First-principles data

We ran PBE on ordered Hf0.5Zr0.5O2 in P-4m2, No. 115 (+2% uniaxial strain along [100], other dimensions held) and found that its conduction-band effective mass is 0.86 m0.
When Pb2ZrTiO6 in Pmm2 is calculated with PBE (remark: doubtful), the conduction-band effective mass is 0.33 m0.
We ran PBE+D3(BJ) on ordered GaTe0.5Se0.25S0.25 in P3m1, No. 156 (remark: doubtful: the gap is so narrow that the bands may be inverted) and found that its conduction-band effective mass is 0.12 m0.
We ran LDA on a sheet of ordered SbOCl0.5Br0.5 (+4.8% uniaxial strain in its plane, at right angles to a shortest lattice vector) and found that its conduction-band effective mass is 0.27 m0.
We ran PBEsol on BaY2Ta2O9 in I4/mmm, No. 139 (at 4 GPa) and found that its conduction-band effective mass is 0.41 m0.
We ran LDA on ScInGa2O6 in R3, No. 146 and found that its conduction-band effective mass is 0.30 m0.
We ran PBE on Na2H2OSe in Pm, No. 6 (at 4 GPa) and found that its conduction-band effective mass is 0.32 m0.
When Sr2HfSnO6 in I4/m is calculated with WC, the conduction-band effective mass is 0.38 m0.
We ran PBE on TlAl2P3 in I-4m2, No. 119 and found that its conduction-band effective mass is 0.11 m0.
When GeZnSi2O6 in R3, No. 146 is calculated with mBJ, the conduction-band effective mass is 1.25 m0.
When ordered Mg0.375Cd0.25Zn0.375O in P3m1, No. 156 (+3% uniaxial strain along [1-100], other dimensions held) is calculated with PBE+D3, the conduction-band effective mass is 0.19 m0.
We ran PBE on ordered In0.8Al0.2P in Imm2, No. 44 (at 4 GPa) and found that its conduction-band effective mass is 0.10 m0.
As measured, unstrained BaTiO3 (phase not stated) has an electron mass of 10 m_e (smallest effective mass, slightly oxygen-deficient). When rhombohedral barium titanate in R3m, No. 160 (+2.4% biaxial strain in the (0001) plane) is calculated with vdW-DF-cx, the conduction-band effective mass is 1.83 m0.
When InB5Al2N8 in I-4m2, No. 119 is calculated with PBEsol, the conduction-band effective mass is 0.48 m0.
When ordered ZnS0.6Se0.2Te0.2 in Imm2, No. 44 (-1% biaxial strain in the (001) plane) is calculated with r2SCAN, the conduction-band effective mass is 0.16 m0.
When ordered HfSn0.5Ge0.5O4 in Cmmm, No. 65 (+0.5% biaxial strain in the (001) plane) is calculated with PBE, the conduction-band effective mass is 0.33 m0.